Calculated properties

ZnTe (F-43m), interstitial Ag; HSE; distance from the Ag atom to its nearest neighbour, Zn (charge +1): 2.75 Å